Computed values

With PET-OMAD-S (machine-learned potential), we obtain for KAgTe in P4/nmm a lowest q = 0 optical phonon frequency ν<sub>opt</sub> (minus sign if imaginary) of 24.98 1/cm.
Calculations on NaScW2O8 in I-4 with PET-OMAD-S (machine-learned potential) yield a lowest q = 0 optical phonon frequency ν<sub>opt</sub> (minus sign if imaginary) of 72.70 1/cm.
Calculations on sodium tin hydride (NaSnH) in P2<sub>1</sub>/m with DFT-PBEsol yield a lowest q = 0 optical phonon frequency ν<sub>opt</sub> (minus sign if imaginary) of 83.29 1/cm.
With DFT-r2SCAN, we obtain for B<sub>3</sub>Ca<sub>4</sub>LaO<sub>10</sub> in Cm a lowest q = 0 optical phonon frequency ν<sub>opt</sub> (minus sign if imaginary) of 21.91 1/cm, an average electronic part of the relative permittivity of 3.051 and an isotropically averaged refractive index n(λ → ∞) of 1.747.
Calculations on molybdenum trichloride in R-3c with DFT-HSE06 yield a lowest q = 0 optical phonon frequency ν<sub>opt</sub> (minus sign if imaginary) of 111.9 1/cm.
With PET-OMAD-S (machine-learned potential), we obtain for In2Al2NP3 in Amm2 a lowest q = 0 optical phonon frequency ν<sub>opt</sub> (minus sign if imaginary) of 48.61 1/cm.
With DFT-HSE06, we obtain for intermetallic TiTaWCu in F-43m a lowest q = 0 optical phonon frequency ν<sub>opt</sub> (minus sign if imaginary) of 167.3 1/cm.
Calculations on Ag<sub>2</sub>BInS<sub>4</sub> in I-4 (+2% biaxial strain in the (001) plane) with r²SCAN+D3(BJ) yield a lowest q = 0 optical phonon frequency ν<sub>opt</sub> (minus sign if imaginary) of 23.38 1/cm, an average electronic part of the relative permittivity of 6.799 and an isotropically averaged refractive index n(λ → ∞) of 2.607.
Calculations on Al<sub>3</sub>AsP<sub>2</sub> in P3m1 with PET-OMAD-S (machine-learned potential) yield a lowest q = 0 optical phonon frequency ν<sub>opt</sub> (minus sign if imaginary) of 71.09 1/cm, a lattice thermal conductivity at 300 K, averaged over x, y and z of 43.49 W/m-K, a κ<sub>ph</sub>(300 K) perpendicular to the c axis of 49.87 W/m-K, a c-axis lattice thermal conductivity at 300 K of 30.74 W/m-K and a κ<sub>l</sub>,avg (300 K, no isotope scattering) of 43.49 W/m-K.
With DFT-PBEsol, we obtain for OSeZn<sub>2</sub> in P3m1 (at 1 GPa) a lowest q = 0 optical phonon frequency ν<sub>opt</sub> (minus sign if imaginary) of 52.26 1/cm.
With r²SCAN+D3(BJ), we obtain for Br<sub>2</sub>HSc in P6<sub>3</sub>/mmc a lowest q = 0 optical phonon frequency ν<sub>opt</sub> (minus sign if imaginary) of 18.97 1/cm.
With DFT-HSE06, we obtain for intermetallic La<sub>3</sub>AuGa<sub>2</sub> in P4/mmm a lowest q = 0 optical phonon frequency ν<sub>opt</sub> (minus sign if imaginary) of 43.50 1/cm.
With DFT-PBEsol, we obtain for intermetallic Ti<sub>4</sub>RuPd in P4/mmm a lowest q = 0 optical phonon frequency ν<sub>opt</sub> (minus sign if imaginary) of 105.1 1/cm, a phonon-induced electrical resistivity parallel to the basal plane at 300 K of 16.66 μΩ cm, a phonon-limited resistivity along the c axis at 300 K of 26.60 μΩ cm, a λ of 0.291 and a conduction-electron mean free path at 300 K of 7.420 nm.
Calculations on B4Al3Sb4As3 in R3m with MACE-MPA-0 (machine-learned potential) yield a lowest q = 0 optical phonon frequency ν<sub>opt</sub> (minus sign if imaginary) of 32.83 1/cm.
With DFT-PBEsol, we obtain for aluminum diboride in P6/mmm (-1.2% uniaxial strain along [11-20]) a lowest q = 0 optical phonon frequency ν<sub>opt</sub> (minus sign if imaginary) of 299.2 1/cm.
With DFT-PBEsol, we obtain for intermetallic W<sub>3</sub>Rh in Pm-3n a lowest q = 0 optical phonon frequency ν<sub>opt</sub> (minus sign if imaginary) of 84.83 1/cm.
Calculations on AlGa<sub>3</sub>N<sub>2</sub>Sb<sub>2</sub> in Cm with PET-OMAD-S (machine-learned potential) yield a lowest q = 0 optical phonon frequency ν<sub>opt</sub> (minus sign if imaginary) of 51.88 1/cm.
With DFT-PBEsol, we obtain for Pb2GeSe2Te in P3m1 a lowest q = 0 optical phonon frequency ν<sub>opt</sub> (minus sign if imaginary) of 46.21 1/cm.
With r²SCAN+D3(BJ), we obtain for SiTe2 in Ibam (+1.5% biaxial strain in the (001) plane) a lowest q = 0 optical phonon frequency ν<sub>opt</sub> (minus sign if imaginary) of 40.01 1/cm.
With DFT-PBEsol, we obtain for BMgN<sub>2</sub>Na in I-4m2 a lowest q = 0 optical phonon frequency ν<sub>opt</sub> (minus sign if imaginary) of 166.7 1/cm, an average electronic part of the relative permittivity of 3.100, an isotropically averaged refractive index n(λ → ∞) of 1.761 and a double refraction (n<sub>e</sub> − n<sub>o</sub>) of 0.229.
With DFT-HSE06, we obtain for V2Ga3 in C2/m (on the lattice of V2Al3) a lowest q = 0 optical phonon frequency ν<sub>opt</sub> (minus sign if imaginary) of 121.3 1/cm.
With SevenNet-0 (machine-learned potential), we obtain for GeSn<sub>2</sub> in P3m1 (+4.5% uniaxial strain along [0001], other dimensions held) a lowest q = 0 optical phonon frequency ν<sub>opt</sub> (minus sign if imaginary) of 19.37 1/cm.
Calculations on Ga4NP2Sb in P3m1 with HISS yield a lowest q = 0 optical phonon frequency ν<sub>opt</sub> (minus sign if imaginary) of 50.00 1/cm.
Calculations on Hf<sub>2</sub>S<sub>2</sub>Se<sub>4</sub>Zr in P3m1 with r²SCAN+D3(BJ) yield a lowest q = 0 optical phonon frequency ν<sub>opt</sub> (minus sign if imaginary) of 18.03 1/cm.